Calculated properties

ZnO [P6cc]
functional: HSE06
calculated band gap: 2.7 eV
expt.: ZnO (phase not stated): band gap 3.44 eV (single crystal, 1.2 K, from exciton A series limit, exciton reflection spectra)